Calculated properties

According to HSE, Bi4SnTe7 in P-3m1 has a theoretical electronic band gap of 0.81 eV. At the r²SCAN level, B2EuH2O3 in P2_1, monoclinic shows a theoretical electronic band gap of 1.26 eV. At the r2SCAN+rVV10 level, Rb2SrV4O12 in P4/mmm shows a theoretical electronic band gap of 3.02 eV. At the r2SCAN+rVV10 level, SrCu2SiS4 in I-42m shows a theoretical electronic band gap of 1.58 eV. In the lab, SrCu2SiS4 (trigonal) shows a band gap of 3.04 eV. At the HSE level, Br2S2 in Aea2, orthorhombic shows a theoretical electronic band gap of 2.97 eV. According to HSE, LaMoN3 in Pna2_1, orthorhombic has a theoretical electronic band gap of 1.73 eV. At the r2SCANh level, Ag3Al2ITe4 in Cm, monoclinic shows a theoretical electronic band gap of 1.19 eV. According to HSE, RbLuTe2 in P-3m1 has a theoretical electronic band gap of 2.07 eV. At the GGA-PBE level, marcasite NaO2 shows a theoretical electronic band gap of 0.00 eV. According to GGA-PBE, BeCaSi in P6_3/mmc, hexagonal has a theoretical electronic band gap of 0.00 eV. At the HSE level, BeLiO4P in R3, rhombohedral shows a theoretical electronic band gap of 8.30 eV. At the r2SCAN+U level, BaCrF6Sr in Pmmm, orthorhombic shows a theoretical electronic band gap of 2.93 eV. At the HSE level, Cs3ReO5 in Cmcm shows a theoretical electronic band gap of 4.12 eV. At the r2SCAN+U level, Cs4Mn3O15V4 in R3, rhombohedral shows a theoretical electronic band gap of 0.94 eV. At the DD-r2SCANH with spin-orbit coupling level, Ba2NO3Ta in Cmcm, orthorhombic shows a theoretical electronic band gap of 2.49 eV. At the HSE level, HfO4Pb2 in I4/mmm, tetragonal shows a theoretical electronic band gap of 2.79 eV. According to r2SCAN+rVV10, As4Ba2Li3 in Ibam, orthorhombic has a theoretical electronic band gap of 0.00 eV. According to r²SCAN, Al2SnTe4 in C2/c has a theoretical electronic band gap of 1.67 eV. At the DD-r2SCANH with spin-orbit coupling level, K2La3Se6Tl in C2/m, monoclinic shows a theoretical electronic band gap of 3.22 eV. At the HSE level, S3SnTi in Pnma, orthorhombic shows a theoretical electronic band gap of 0.82 eV. According to HSE, Cu2ZnTiS4 in P-42m has a theoretical electronic band gap of 2.08 eV. At the r²SCAN level, YbMnSi in Pnma shows a theoretical electronic band gap of 0.00 eV. At the HSE level, BeCu2Se4Si in I-4, tetragonal shows a theoretical electronic band gap of 2.37 eV. At the HSEsol level, PdTeCl in Pnma shows a theoretical electronic band gap of 0.69 eV. At the r²SCAN level, TbCo3B2 in P6/mmm (remark: 4f levels left out) shows a theoretical electronic band gap of 0.00 eV. At the GGA-PBE level, Mg2Tb in P6/mmm, hexagonal (remark: 4f levels left out) shows a theoretical electronic band gap of 0.00 eV. At the HSEsol level, NaPZn in P6_3/mmc, hexagonal shows a theoretical electronic band gap of 1.92 eV. According to HSE, tilasite (AsCaFMgO4) has a theoretical electronic band gap of 6.32 eV. At the GGA-PBE level, CoSiTh in Cmcm, orthorhombic shows a theoretical electronic band gap of 0.00 eV. At the r²SCAN level, MoO6Ra2Ta in Fm-3m, cubic shows a theoretical electronic band gap of 0.61 eV. According to r2SCAN+rVV10, Li2SnTe2 in P-3m1, trigonal has a theoretical electronic band gap of 1.41 eV. According to r²SCAN, CuLi2NiO4 in I-4m2, tetragonal has a theoretical electronic band gap of 0.00 eV.